Calculated properties

Task: estimate the r2SCAN result for β-Ga2O3 (C2/m) with Bi on 8.33% of the Ga sites (3.2×10²¹ cm⁻³) (periodic array of neutral dopants, site beside 6 O, at the undoped r2SCAN lattice, no spin-orbit coupling) (remark: not checked against measurements).
Answer: theoretical band centre of the Bi s gap band above the VBM 1.35 eV, theoretical lowest energy of the Bi-derived s level in the gap, relative to the valence band maximum 1.12 eV, theoretical upper limit of the Bi s impurity level in the bandgap, referenced to the VBM 1.48 eV, f_occ of the Bi s in-gap level 100 % and Bi s gap level, fraction on Bi 27 %